Computed values

Rh4NiPt3Ge4 [P-43m]
functional: r²SCAN
calculated band gap: 0.0 eV

Li$_3$Sb [Immm]
functional: AFQMC
cohesive energy: 2.688 eV/atom

LiFeC$_2$O$_6$ [R$\bar{3}$]
functional: B1WC
remark: not the ground state
calculated widest gap near the Fermi level: 2.692 eV
calculated gap between filled and empty levels: 2.692 eV
largest spin moment on one atom: 4.193 μB

ordered Si$_{0.5}$Ge$_{0.5}$S$_2$ [I4$_1$/a]
functional: r2SCAN+D3(BJ)
bulk modulus: 35 GPa

Sc$_3$RhPd$_2$Ga$_3$ [P$\bar{6}$2m]
functional: SevenNet-0 (machine-learned potential)
volume: 17 Å³/atom

TaV3Ga2C2 [P3m1]
functional: HSE
remark: doubtful: it includes the strain energy of another functional's geometry
formation energy: -0.6 eV/atom

Cr$_2$AgSe$_4$ [I4$_1$/amd], Cd$_\text{Ag}$, 1/4 substitution
functional: vdW-DF-C09
density of states within about 0.4 eV of the Fermi level: 0.368 states/eV per atom
spin polarisation near the Fermi level: 65.56 %
net spin moment of the cell: 21.57 μB
largest spin moment on one atom: 2.830 μB

CoPd5As [P4/mmm], neutral Pd-on-As antisite, 28-atom cell, from the pure elements
functional: r²SCAN
formation energy: 3.0 eV

NbMo$_4$ [Fmmm]
functional: PET-MAD-S 1.6 (machine-learned potential)
bulk modulus: 166 GPa

YRhNiB$_2$C [I$\bar{4}$m2], (100) facet, 7.2 Å thick film
functional: HSE
remark: doubtful: it includes the strain energy of another functional's geometry
surface energy: 2.3 J/m2

MgZr$_3$Pt$_2$PdIn$_2$ [Amm2], (010) facet, 19.6 Å thick film
functional: HSE
density of states within about 0.2 eV of the Fermi level: 0.492 states/eV per atom

HfVS$_2$Se$_2$ [C2/m]
functional: r2SCAN+SOC
density of states within about 0.2 eV of the Fermi level: 0.338 states/eV per atom
largest spin moment on one atom: 1.425 μB
largest orbital moment on one atom, in size: 0.021 μB

Pd$_2$Sn$_3$ [P6$_3$/mmc], (0001) facet, 6.5 Å thick film
functional: GGA-PBEsol
density of states within about 0.2 eV of the Fermi level: 0.510 states/eV per atom

Ca$_2$Cu$_2$Sn [C2/c], (010) facet, 11.2 Å thick film
functional: HISS
work function: 3.2 eV

In$_3$Ga$_3$SSe$_5$, nanosheet
functional: r²SCAN
calculated widest gap near the Fermi level: 1.944 eV
calculated gap between filled and empty levels: 1.944 eV

CdHg2SeO6 [P-1], N substituting for O (site 1 of 6), 1 in 24
functional: mBEEF
remark: doubtful: it includes the strain energy of another functional's geometry
substitution energy: 4.5 eV

Sr2InReO6 [P21/c]
functional: HSE
shortest distance between two atoms: 1.934 Å

Fe2PdNi [I4/mmm], (100) surface, 7.2 Å film
functional: GGA-PBEsol
mean distance to the nearest neighbour: 2.498 Å
distance between the film's outermost nuclei: 5.605 Å
shortest distance between two atoms: 2.472 Å

Hf$_5$Ge$_3$ [P6$_3$/mcm], In$_\text{Ge}$, 1/12 substitution
functional: DFT-LDA
density of states within about 0.4 eV of the Fermi level: 0.519 states/eV per atom

Sc$_2$SbS [R$\bar{3}$m]
functional: GGA-PBEsol
density of states within about 0.2 eV of the Fermi level: 0.472 states/eV per atom
mean Fermi velocity: 4.740 10⁵ m/s
shear modulus (Hill average): 50.75 GPa
Young's modulus (Hill average): 127.6 GPa
elastic constant C11: 142.9 GPa
elastic constant C12: 42.84 GPa

TiW$_2$ [I4/mmm], V$_\text{Ti}^{×}$, W-rich limit, 27-atom supercell
functional: GGA-PBEsol
formation energy: 4.3 eV

BaAg$_2$TiF$_8$ [P2/m]
functional: r²SCAN
lattice constant a: 4.524 Å
lattice constant b: 7.609 Å

Hf$_6$Zr$_2$Mn [P$\bar{6}$2m], Hf$_\text{Zr}^{×}$, calculated in a cell of 27 atoms
functional: GGA-PBEsol
density of states within about 0.4 eV of the Fermi level: 1.133 states/eV per atom

CaF$_2$ [P$\bar{6}$2m], H$_\text{i}^{×}$, F-rich limit, 27-atom supercell
functional: r²SCAN
formation energy: 3.1 eV